First-principles data

Compound, System, Functional, Remark, Result
the gas-phase reaction Al(CH3CH(CH2)CH3)2Cp → Al(CH3CH(CH2)CH3)(CH3)Cp + CH3CHCH2, -, r2SCAN-D4//PBE0-D3(BJ), "the same calculation in ωB97M-V missed its lab check on main-group barriers; a bond opens before this saddle, over an unknown barrier", activation enthalpy at 298 K (one step) 156.5 kJ/mol
gas-phase oxidative addition Ru(PhEt) + CH3OH → RuH(CH3O)(PhEt), PhEt: ethylbenzene, ωB97M-V//ωB97X-D3(BJ) (ωB97X-V for some structures), this method missed its lab check on activation energies, "activation enthalpy at 298 K (from separated reactants, triplet path) 35.0 kJ/mol"
oxidative addition RhCl(PF₃)(g) + CH₄(g) → RhH(CH₃)Cl(PF₃)(g), -, CCSD(T)//ωB97X-D3(BJ), "the same calculation in ωB97M-V missed its lab check on activation energies; its basis overbinds saddles with such heavy atoms, so the barrier is probably too low", "activation enthalpy at 298 K (from separated reactants, singlet path) -20.9 kJ/mol"
gas-phase reaction Zr(N(CH3)2)3Cp → Zr(CH3NCH2)(N(CH3)2)Cp + HN(CH3)2, -, optB88-vdW//PBE0-D3(BJ), the same calculation in ωB97M-V missed its lab check on main-group barriers; the saddle lies below the separated products, activation enthalpy at 298 K (one step) 117.3 kJ/mol
gas-phase reaction BMe2(NiPr2) → BMe2(NHiPr) + propene, -, PBE0-D3(BJ), not checked against measurements, activation enthalpy at 298 K (one step) 326.6 kJ/mol; activation entropy at 298 K and 1 bar (one step) 18 J/(mol K)
gas-phase reaction SiH3Ph → SiH2 + C6H6, -, ωB97M(2)//PBE0-D3(BJ), not checked against measurements, activation enthalpy at 298 K (one step) 284.0 kJ/mol
gas-phase reaction ZnMe(OEt) → ZnMe(OH) + C2H4, -, CCSD(T)//PBE0-D3(BJ), not checked against measurements, activation enthalpy at 298 K (one step) 254.0 kJ/mol
gas-phase reaction W(NtBu)2(NMe2)2 + H2O → W(NtBu)2(NMe2)(OH) + HNMe2, -, ωB97M(2)//PBE0-D3(BJ), not checked against measurements; the barrier from the reactants' complex may be much higher, "activation enthalpy at 298 K (one step, from separated reactants) 21.8 kJ/mol"
gas-phase reaction WCl5 + cyclo[NHSiH2NHSiH2] → W(NHSiH2NHSiH2Cl)Cl4, second reactant: a molecular model of a silazane ring of two Si; surface modeled: silicon nitride, ωB97M-V//ωB97X-D3(BJ), not checked against measurements; a structure keeps a stray imaginary mode; strong spin-orbit coupling is left out, "activation enthalpy at 298 K (from separated reactants, doublet path) -65.7 kJ/mol"
gas-phase reaction AlH2(OEt) → AlH3 + MeCHO, -, r2SCAN-D4//PBE0-D3(BJ), not checked against measurements; the saddle lies below the separated products, activation enthalpy at 298 K (one step) 135.8 kJ/mol
the gas-phase reaction Ir(EtCp)(chd) → Ir(CH3)(chd) + cyclo[C(CH2)CHCHCHCH], "chd: 1,3-cyclohexadiene", r2SCAN-D4//PBE0-D3(BJ), the same calculation in ωB97M-V missed its lab check on main-group barriers; the saddle lies below the separated products, activation enthalpy at 298 K (one step) 298.3 kJ/mol
the gas-phase reaction Si(OEt)4 → SiH(OEt)3 + MeCHO, -, PBE0-D3(BJ), not checked against measurements, activation enthalpy at 298 K (one step) 294.0 kJ/mol; activation entropy at 298 K and 1 bar (one step) -1 J/(mol K)
gas-phase abstraction Cu(iPr-amd) + CH3 → Cu(CH3CH(CH3)NC(CH2)NCH(CH3)CH3) + CH4, "iPr-amd: N,N'-diisopropylacetamidinate", PW6B95-D3(BJ)//ωB97X-D3(BJ), the same calculation in ωB97M-V missed its lab check on activation energies, "activation enthalpy at 298 K (from separated reactants, doublet path) 31.1 kJ/mol"
gas-phase reaction Al(dmap)Cl2 → Al(CH3)Cl2 + CH3N(CH3)CH2CHO, dmap: 1-dimethylamino-2-propoxide, ωB97M-V//PBE0-D3(BJ), this method missed its lab check on main-group barriers; the saddle lies below the separated products, activation enthalpy at 298 K (one step) 284.1 kJ/mol
oxidative addition W(CO)₅(g) + H₂O(g) → WH(OH)(CO)₅(g), -, PBE0-D3(BJ)//ωB97X-D3(BJ), the same calculation in ωB97M-V missed its lab check on activation energies, "activation enthalpy at 298 K (from separated reactants, singlet path) 85.5 kJ/mol"
the gas-phase protolysis MoO2Br2 + HCl → MoO2BrCl + HBr, -, ωB97M-V//ωB97X-D3(BJ), this method missed its lab check on activation energies, "activation enthalpy at 298 K (from separated reactants, singlet path) 57.3 kJ/mol"
gas-phase reaction Si5H12 + NH3 → Si(SiH3)3(NH2) + SiH4, -, ωB97M-V//PBE0-D3(BJ), not checked against measurements; the barrier from the reactants' complex may be much higher, "activation enthalpy at 298 K (one step, from separated reactants) 162.5 kJ/mol; Gibbs energy of activation at 298 K and 1 bar (one step, from separated reactants) 202 kJ/mol; Gibbs energy of activation at 500 K and 1 bar (one step, from separated reactants) 228 kJ/mol; Gibbs energy of activation at 700 K and 1 bar (one step, from separated reactants) 252 kJ/mol"
metathesis reaction SiCl₄ + SiH(CH₃)₃ → SiHCl₃ + SiCl(CH₃)₃ in the gas phase, -, PW6B95-D3(BJ)//ωB97X-D3(BJ), not checked against measurements, "activation enthalpy at 298 K (from separated reactants, singlet path) 156.0 kJ/mol"
gas-phase reaction TiI4 + H2 → TiHI3 + HI, -, CCSD(T)//PBE0-D3(BJ), not checked against measurements, "activation enthalpy at 298 K (one step, from separated reactants) 170.1 kJ/mol"
gas-phase protolysis RuCp2 + CH3OH → Ru(CH3O)Cp + CpH, -, ωB97M-V//ωB97X-D3(BJ), this method missed its lab check on activation energies; the saddle lies below the separated products, "activation enthalpy at 298 K (from separated reactants, singlet path) 204.0 kJ/mol"
gas-phase reaction InMe2(iPr) → InHMe2 + propene, -, ωB97M(2)//PBE0-D3(BJ), not checked against measurements, activation enthalpy at 298 K (one step) 150.6 kJ/mol
gas-phase reaction CoCp(CO) + SiF(OH)(OSiH3)2 → CoH(OSiF(OSiH3)2)Cp(CO), second reactant: a molecular model of a silanol beside a fluoride; surface modeled: silica, ωB97M-V//ωB97X-D3(BJ), not checked against measurements, "activation enthalpy at 298 K (from separated reactants, singlet path) 82.9 kJ/mol"
the gas-phase reaction Pt(CH3)2(CO)2 → Pt(CO)2 + C2H6, -, ωB97M-V//PBE0-D3(BJ), this method missed its lab check on main-group barriers, activation enthalpy at 298 K (one step) 191.6 kJ/mol
gas-phase reaction Ga(OEt)3 + NH3 → Ga(NH2)(OEt)2 + EtOH, -, CCSD(T)//PBE0-D3(BJ), not checked against measurements; the saddle lies below the separated products; the reactants first form a complex; the barrier from the reactants' complex may be much higher, "activation enthalpy at 298 K (one step, from separated reactants) -22.7 kJ/mol"